Calculations on Zr14N19 (space group C2/m) with DFT (r2SCAN) (remark: the magnetic order is undecided) yield a maximum atomic magnetic moment μ_max of 0.15 μB, a saturation magnetization of 0.01 T, an abs((N_↑ − N_↓)/(N_↑ + N_↓)) at E_F of 37 % and a FM stabilisation energy against the most favourable competing order of 0.0 meV per magnetic atom.

With DFT (r2SCAN), we obtain for Co2 Cu1 Ni2 (space group I4/mmm) a maximum atomic magnetic moment μ_max of 1.99 μB, a saturation magnetization of 1.06 T, an abs((N_↑ − N_↓)/(N_↑ + N_↓)) at E_F of 58 % and a FM stabilisation energy against the most favourable competing order of 6 meV per magnetic atom.

Experimentally, Ca1 Mn2 O4 (orthorhombic, Pbcm) has an ordered moment of 3.6 μB (for Mn, 4.2 K). Calculations on Ca1 Mn2 O4 (space group P-6) with r²SCAN+U yield a maximum atomic magnetic moment μ_max of 3.36 μB, a saturation magnetization of 0.00 T and a FM stabilisation energy against the most favourable competing order of -37 meV per magnetic atom.

With hybrid DFT (HSE06), we obtain for Mn1 O4 Sn1 (space group Cmmm) a maximum atomic magnetic moment μ_max of 2.64 μB, a saturation magnetization of 0.00 T and a FM stabilisation energy against the most favourable competing order of -3 meV per magnetic atom.

With vdW-DF-cx, we obtain for Cl2 Er1 (space group P6_3/mmc) (remark: 4f moments left out) a maximum atomic magnetic moment μ_max of 0.31 μB, a saturation magnetization of 0.00 T and a FM stabilisation energy against the most favourable competing order of -2 meV per magnetic atom.

As measured, Ga1 Mn1 Ni2 (Fm-3m) has an ordered moment of 2.74 μB (L2_1, for Mn, extrapolated to 0 K by fit, polarised neutron scattering) and a saturation magnetisation of 0.603 T (Heusler, 290 K). With DFT (r2SCAN), we obtain for Ga1 Mn1 Ni2 (space group Fm-3m) a maximum atomic magnetic moment μ_max of 3.66 μB, a saturation magnetization of 1.16 T, an abs((N_↑ − N_↓)/(N_↑ + N_↓)) at E_F of 59 % and a FM stabilisation energy against the most favourable competing order of 40 meV per magnetic atom.

Calculations on Ba1 Be1 Ca7 Mn15 P16 (space group Cm) with DFT (r2SCAN) yield a maximum atomic magnetic moment μ_max of 3.92 μB, a saturation magnetization of 0.00 T and a FM stabilisation energy against the most favourable competing order of -385 meV per magnetic atom.

Calculations on Nb3 S8 W1 (space group Pm) with r²SCAN+rVV10 (remark: the magnetic order is undecided) yield a maximum atomic magnetic moment μ_max of 0.41 μB, a saturation magnetization of 0.03 T, an abs((N_↑ − N_↓)/(N_↑ + N_↓)) at E_F of 27 % and a FM stabilisation energy against the most favourable competing order of 0.0 meV per magnetic atom.

With DFT (r2SCAN), we obtain for Ca3 Hf4 N8 Na1 (space group R-3m) (remark: the magnetic order is undecided) a maximum atomic magnetic moment μ_max of 0.10 μB, a saturation magnetization of 0.04 T and an abs((N_↑ − N_↓)/(N_↑ + N_↓)) at E_F of 37 %.

With DFT (r2SCAN), we obtain for Ca3 Fe2 O12 Te2 (space group I4_1/acd) a maximum atomic magnetic moment μ_max of 3.63 μB, a saturation magnetization of 0.00 T and a FM stabilisation energy against the most favourable competing order of -18 meV per magnetic atom.

With DFT (r2SCAN), we obtain for Fe3 Mn1 Pt5 (space group Cm) a maximum atomic magnetic moment μ_max of 3.88 μB, a saturation magnetization of 1.35 T, an abs((N_↑ − N_↓)/(N_↑ + N_↓)) at E_F of 28 % and a FM stabilisation energy against the most favourable competing order of 6 meV per magnetic atom.

Calculations on Cu2 Ni1 O8 Ti3 (space group P4_332) with r²SCAN+U (remark: the magnetic order is undecided) yield a maximum atomic magnetic moment μ_max of 1.66 μB, a saturation magnetization of 0.16 T and a FM stabilisation energy against the most favourable competing order of 0.0 meV per magnetic atom.

Calculations on Ac2 Co1 Si1 (space group P-3m1) with r²SCAN+rVV10 (remark: the magnetic order is undecided) yield a maximum atomic magnetic moment μ_max of 0.77 μB, a saturation magnetization of 0.03 T and an abs((N_↑ − N_↓)/(N_↑ + N_↓)) at E_F of 12 %.

Calculations on Co3Ni2Pd (space group C2/m) with DFT (r2SCAN) yield a maximum atomic magnetic moment μ_max of 1.99 μB, a saturation magnetization of 1.26 T, an abs((N_↑ − N_↓)/(N_↑ + N_↓)) at E_F of 69 % and a FM stabilisation energy against the most favourable competing order of 22 meV per magnetic atom.

With DFT (r2SCAN), we obtain for Co10 Mg1 Si5 Zn4 (space group P4/m) (remark: the magnetic order is undecided) a maximum atomic magnetic moment μ_max of 0.65 μB, a saturation magnetization of 0.00 T, an abs((N_↑ − N_↓)/(N_↑ + N_↓)) at E_F of 0.00 % and a FM stabilisation energy against the most favourable competing order of -15 meV per magnetic atom.

Calculations on A15 V3Si (space group Pm-3n) with DFT (r2SCAN) (remark: the magnetic order is undecided) yield a maximum atomic magnetic moment μ_max of 0.18 μB, a saturation magnetization of 0.17 T, an abs((N_↑ − N_↓)/(N_↑ + N_↓)) at E_F of 32 % and a FM stabilisation energy against the most favourable competing order of 4 meV per magnetic atom.